A neutral tin-on-germanium antisite in ordered Sn0.5Ge0.25Si0.25 (space group R3m) (28-atom cell, from the pure elements) was studied in DFT-PBE, where its ΔEf equals 0.16 eV. Within DFT (LDA), a neutral aluminum monovacancy (next to 1 Al and 3 Se) in ordered AlSe0.5S0.5 (space group R3m) (28-atom cell, from the pure elements) (remark: doubtful: it includes the strain energy of another functional's geometry) is found to have a ΔEf of 2.78 eV. A neutral Si-on-Ni antisite (site 3 of 3) in VCo4Ni3Si4 (space group Pm) (24-atom cell, from the pure elements) was studied in DFT-PBEsol, where its ΔEf equals 0.33 eV. Within DFT-r2SCAN, a neutral oxygen monovacancy (site 1 of 6) in ordered Mg0.5Zn0.5O (space group P3m1) (48-atom cell, from the pure elements) is found to have a ΔEf of 7.31 eV. A neutral aluminum monovacancy in AlScYN3 (space group P3m1) (24-atom cell, from the pure elements) was studied in DFT-PBE, where its ΔEf equals 7.39 eV. Within WC, a neutral lithium interstitial in ordered Y3In0.5Al0.5N4 (space group C2/m) (32-atom cell, from the pure elements) (remark: doubtful: it includes the strain energy of another functional's geometry) is found to have a ΔEf of 2.79 eV. A neutral hafnium monovacancy (site 1 of 2) in Ti2Hf2CN3 (space group Pmm2) (32-atom cell, from the pure elements) was studied in MACE-MPA-0 (machine-learned potential), where its ΔEf equals 4.48 eV. Within DFT-PBE, a neutral Ti vacancy in Ti3O (space group P-31c) (48-atom cell, Ti-rich) is found to have a ΔEf of 2.77 eV. Within PET-OMat-S (machine-learned potential), a neutral sulfur monovacancy (site 6 of 6) in WNbS3Se (space group P1) (24-atom cell, from the pure elements) (remark: doubtful: it includes the strain energy of another functional's geometry) is found to have a ΔEf of 3.35 eV. A neutral silicon monovacancy in ZnHgSiSe4 (space group I-4) (35-atom cell, from the pure elements) was studied in DFT-PBE, where its ΔEf equals 2.58 eV. A neutral sulfur monovacancy (next to 5 Pb and 1 Sn) in Pb3SnS4 (space group Cmmm) (32-atom cell, from the pure elements) was studied in PET-OMat-S (machine-learned potential), where its ΔEf equals 2.07 eV. Within PET-OMat-S (machine-learned potential), a neutral silver-on-lead antisite in Pb2Ag5O6 (space group P-31m) (26-atom cell, from the pure elements) is found to have a ΔEf of 2.81 eV. A neutral N vacancy (site 1 of 6) in ScGa3Al2N6 (space group Cm) (36-atom cell, from the pure elements) was studied in DFT-PBE, where its ΔEf equals 4.33 eV. Within PET-OMat-S+D3(BJ) (machine-learned potential), a neutral tungsten-on-chromium antisite in CrWS2Se2 (space group P3m1) (24-atom cell, from the pure elements) is found to have a ΔEf of -0.27 eV. Within PBE+D4, a neutral tellurium monovacancy in ordered ZnS0.5Te0.5 (space group R3m) (28-atom cell, from the pure elements) (remark: doubtful: it includes the strain energy of another functional's geometry) is found to have a ΔEf of 1.61 eV. A neutral Nb vacancy (site 3 of 3) in TaNb3N4 (space group Pmm2) (32-atom cell, from the pure elements) was studied in rev-vdW-DF2 (remark: doubtful: it includes the strain energy of another functional's geometry), where its ΔEf equals 2.32 eV. A neutral copper monovacancy in ordered CuIn0.5Al0.5O2 (space group Pnnm) (32-atom cell, from the pure elements) was studied in PET-OMat-S (machine-learned potential), where its ΔEf equals 0.85 eV. Within DFT-r2SCAN, a neutral tungsten monovacancy in RuWSi (space group P31m) (27-atom cell, from the pure elements) is found to have a ΔEf of 1.22 eV. A neutral silicon monovacancy (site 1 of 2) in ordered Ba0.5Sr0.5Si2 (space group I-4m2) (30-atom cell, from the pure elements) was studied in DFT-PBEsol, where its ΔEf equals 0.77 eV. Within PET-OMAD-S (machine-learned potential), a neutral Al vacancy in Hf5Al2C3 (space group R-3m) (30-atom cell, from the pure elements) is found to have a ΔEf of 2.26 eV. A neutral fluorine interstitial in Ga3AsN2 (space group Cmc2_1) (36-atom cell, from the pure elements) was studied in DFT-PBEsol, where its ΔEf equals -0.94 eV. A neutral oxygen monovacancy in rutile germanium dioxide (space group P4_2/mnm) (24-atom cell, O-rich) was studied in DFT-PBE, where its ΔEf equals 4.29 eV. A neutral Be interstitial in BeZn2S3 (space group P3m1) (24-atom cell, from the pure elements) was studied in LAK (remark: doubtful: it includes the strain energy of another functional's geometry), where its ΔEf equals 4.22 eV. Within DFT-PBEsol, a neutral tellurium monovacancy in NaSbTe2 (space group R-3m) (28-atom cell, from the pure elements) is found to have a ΔEf of 1.80 eV. Within MACE-MPA-0 (machine-learned potential), a neutral germanium monovacancy (next to 3 C) in Ge3C (space group P3m1) (36-atom cell, Ge-rich) is found to have a ΔEf of 2.09 eV. Within DFT (LDA), a neutral nitrogen monovacancy (next to 1 Si) in ZnSiN2 (zinc silicon nitride) (space group P3m1) (36-atom cell, from the pure elements) (remark: doubtful: it includes the strain energy of another functional's geometry) is found to have a ΔEf of 3.10 eV. A neutral In-on-Sb antisite in zinc-blende InSb (space group F-43m) (32-atom cell, Sb-rich) was studied in DFT-PBE (remark: doubtful), where its ΔEf equals 1.34 eV. Within revPBE, a neutral Al-on-As antisite (site 1 of 2) in InAl4P3As2 (space group Cm) (30-atom cell, from the pure elements) (remark: doubtful: it includes the strain energy of another functional's geometry) is found to have a ΔEf of 3.74 eV. A neutral antimony-on-phosphorus antisite in ordered AlP0.25As0.5Sb0.25 (space group Pmm2) (32-atom cell, from the pure elements) was studied in PET-OMat-S+D3(BJ) (machine-learned potential), where its ΔEf equals 1.24 eV. Within SevenNet-0 (machine-learned potential), a neutral germanium monovacancy in HfZrGeTiO8 (space group I-4) (60-atom cell, from the pure elements) is found to have a ΔEf of 10.93 eV. A neutral lithium interstitial in MoSnCdO6 (space group P312) (27-atom cell, from the pure elements) was studied in PW91 (remark: doubtful: it includes the strain energy of another functional's geometry), where its ΔEf equals -2.70 eV. A neutral phosphorus monovacancy (site 3 of 4) in ordered Ga0.75Al0.25P (space group P3m1) (32-atom cell, from the pure elements) was studied in DFT-PBE, where its ΔEf equals 3.24 eV.